First-principles data

| Compound | Functional | Remark | Theoretical insulator band gap [eV] |
|---|---|---|---|
| amorphous Zr0.3Si0.7O2/single-layer WS2 interface | dielectric-dependent PBE0 | a learned potential made the glass; this method failed its lab check | 8.191 |
| amorphous AlTaO4 on InGaSb2 | dielectric-dependent PBE0 | a learned potential made the glass; this method failed its lab check | 6.361 |
| amorphous CaSnO3/4H-SiC interface | dielectric-dependent PBE0 | a learned potential made the glass | 4.168 |
| amorphous Hf0.8B0.2O1.9/GaN interface | dielectric-dependent PBE0 | a learned potential made the glass | 6.321 |
| amorphous Tm0.7B0.3O1.5 on 4H-SiC | dielectric-dependent PBE0 | a learned potential made the glass; 4f levels left out | 6.510 |
| amorphous Si0.6Al0.4O1.8 on monolayer WSe2 | dielectric-dependent PBE0 | a learned potential made the glass; this method failed its lab check | 8.708 |
| amorphous Si0.7Ta0.3O2.15/InP interface | dielectric-dependent PBE0 | a learned potential made the glass; this method failed its lab check | 8.035 |
| amorphous Hf0.1Ti0.9O2/single-layer MoS2 interface | dielectric-dependent PBE0 | a learned potential made the glass; this method failed its lab check | 4.671 |